DFT results

formula  symmetry  method  remark  Pugh's ratio B/G  longitudinal sound velocity [km/s]  transverse speed of sound [km/s]  average sound velocity [km/s]  θ_Debye [K]  κ_min [W/mK]
Sc2PdPt3Si4  P-4m2, tetragonal  DFT-r2SCAN  metallic, and in good metals electrons carry most of the heat  5.01  4.78  1.90  2.15  253  0.74